| Compound | Symmetry | Case | Method | Remark | Calculated widest gap near the Fermi level [eV] | Calculated gap between filled and empty levels [eV] |
|---|---|---|---|---|---|---|
| CsLiI₂ | Immm | neutral missing Cs atom, 32-atom cell | DFT (r2SCAN) | doubtful: the moment doesn't fit the electron count, so bands are partly filled on this k-mesh | 4.429 | 0.000 |